Simulation summary

| Compound | Symmetry | System | Theory | Remark | Result |
|---|---|---|---|---|---|
| alpha-GeTe | R3m, #160 | -0.5% biaxial strain in the (0001) plane | r2SCAN meta-GGA | - | E(ε) − E(0) 0.407 meV per atom; mean biaxial stress (tension positive) -0.467 GPa |
| ordered Mg$_{0.25}$Zn$_{0.75}$O | Cmmm, #65 | -1.6% uniaxial strain along [100] | PET-MAD-S 1.6 (machine-learned potential) | - | E(ε) − E(0) 1.793 meV per atom; uniaxial normal stress (compression negative) -3.803 GPa |
| B1 CdSe | - | -2% biaxial strain in the (001) plane | PET-MAD-S 1.6 (machine-learned potential) | - | E(ε) − E(0) 7.638 meV per atom; mean biaxial stress (tension positive) -2.803 GPa |
| FTi | R$\bar{3}$m, #166 | +2% biaxial strain in the (0001) plane, other dimensions held | HSE06+D3(BJ) | - | E(ε) − E(0) 10.16 meV per atom; mean biaxial stress (tension positive) 6.298 GPa |
| delafossite CuGaO$_2$ | - | -0.8% uniaxial strain along [0001] | MACE-MPA-0 (machine-learned potential) | - | E(ε) − E(0) 0.779 meV per atom; uniaxial normal stress (compression negative) -2.719 GPa |
| ordered HgSe$_{0.8}$Te$_{0.2}$ | R3m, #160 | -1.2% uniaxial strain along [0001] | r2SCAN+D3(BJ)-ATM | - | E(ε) − E(0) 0.742 meV per atom; uniaxial normal stress (compression negative) -0.640 GPa |
| tetragonal CdCu$_2$GeSe$_4$ | - | +1.6% uniaxial strain along [100] | PET-OMat-S+D3(BJ) (machine-learned potential) | - | E(ε) − E(0) 0.647 meV per atom; uniaxial normal stress (compression negative) 0.567 GPa |
| Ca4PCl5 | C2/m | -1% uniaxial strain along [100] | WC | - | E(ε) − E(0) 0.545 meV per atom; uniaxial normal stress (compression negative) -0.660 GPa |
| GaAl3Sb3As | Pmm2 | +0.75% biaxial strain in the (100) plane | revTPSS | - | E(ε) − E(0) 1.117 meV per atom; mean biaxial stress (tension positive) 0.879 GPa |
| wurtzite InN | P6$_3$mc, #186 | -1.5% uniaxial strain along [1-100] | DFT (PBEsol) | - | E(ε) − E(0) 1.714 meV per atom; uniaxial normal stress (compression negative) -2.215 GPa |
| OSn | Pmn2$_1$, #31 | +3.6% shear strain between [100] and [001] | r2SCAN+rVV10 | - | E(ε) − E(0) 2.217 meV per atom; shear stress 1.038 GPa |
| AgKSe | P4/nmm, #129 | +3.6% shear strain between [001] and [110] | r2SCAN meta-GGA | - | E(ε) − E(0) 1.306 meV per atom; shear stress 0.447 GPa |
| AgCl$_4$Cu$_3$ | I$\bar{4}$2m, #121 | +1.6% biaxial strain in the (001) plane, other dimensions held | MACE-MPA-0+D3(BJ) (machine-learned potential) | - | E(ε) − E(0) 2.998 meV per atom; mean biaxial stress (tension positive) 1.401 GPa |
| Hf2ZrS6 | Cm | +2% uniaxial strain along [100] | DFT (PBEsol) | - | E(ε) − E(0) 2.521 meV per atom; uniaxial normal stress (compression negative) 1.878 GPa |
| InScSe$_2$ | P6$_3$/mmc, #194 | +2% biaxial strain in the (0001) plane, other dimensions held | r2SCAN-L | - | E(ε) − E(0) 5.583 meV per atom; mean biaxial stress (tension positive) 2.051 GPa |
| ordered Cd$_{0.75}$Hg$_{0.25}$SbAs | R3m, #160 | +1.5% biaxial strain in the (0001) plane | r2SCAN+D3(BJ)+SOC | doubtful | E(ε) − E(0) 2.992 meV per atom |
| BP | P$\bar{6}$m2, #187 | -3% uniaxial strain along [1-100], other dimensions held | GFN1-xTB (tight binding) | - | E(ε) − E(0) 19.39 meV per atom; uniaxial normal stress (compression negative) -13.38 GPa |
| ordered Si$_{0.5}$Ge$_{0.5}$ | Imm2, #44 | -2.4% biaxial strain in the (001) plane | GFN1-xTB (tight binding) | - | E(ε) − E(0) 10.80 meV per atom; mean biaxial stress (tension positive) -2.962 GPa |
| AgCsMgS$_2$ | Cmme, #67 | -1.5% biaxial strain in the (010) plane | AM05 | - | E(ε) − E(0) 1.927 meV per atom; mean biaxial stress (tension positive) -0.781 GPa |
| ordered Ba$_{0.5}$Sr$_{0.25}$Ca$_{0.25}$O | P2/m, #10 | +3.6% shear strain between [100] and [010] | DFT (PBEsol) | - | E(ε) − E(0) 3.127 meV per atom; shear stress 1.562 GPa |
| AlB$_2$N$_3$ | P3m1, #156 | +0.5% uniaxial strain along [11-20] | r2SCAN meta-GGA | - | E(ε) − E(0) 0.239 meV per atom; uniaxial normal stress (compression negative) 2.478 GPa |
| Al$_3$As$_6$Ga$_4$P | R3m, #160 | +3% uniaxial strain along [0001], other dimensions held | r2SCAN meta-GGA | - | E(ε) − E(0) 9.483 meV per atom; uniaxial normal stress (compression negative) 4.407 GPa |
| ordered Mg$_{0.75}$Cd$_{0.25}$S | P$\bar{4}$3m, #215 | -2.25% uniaxial strain along [001] | DFT-LDA | - | E(ε) − E(0) 1.067 meV per atom; uniaxial normal stress (compression negative) -0.631 GPa |
| ordered Cd$_{0.5}$Hg$_{0.5}$S | I$\bar{4}$2d, #122 | +1.5% biaxial strain in the (100) plane, other dimensions held | Stillinger-Weber (force field) | - | E(ε) − E(0) 5.021 meV per atom; mean biaxial stress (tension positive) 2.084 GPa |